Simulation summary

## wurtzite GaN, start: r²SCAN
G0W0 from r²SCAN results
smallest direct energy gap from single-shot GW with r²SCAN orbitals and eigenvalues: 3.50 eV
energy difference between the lowest direct and fundamental quasiparticle gaps (G₀W₀, r²SCAN starting point): 0.00 eV
observed: band gap = 3.42 eV (wurtzite, 300 K)

## ordered Ga0.5Al0.5Sb (space group R3m, no. 160), start: r²SCAN
G0W0 from r²SCAN results
smallest direct energy gap from single-shot GW with r²SCAN orbitals and eigenvalues: 1.36 eV
energy difference between the lowest direct and fundamental quasiparticle gaps (G₀W₀, r²SCAN starting point): 0.00 eV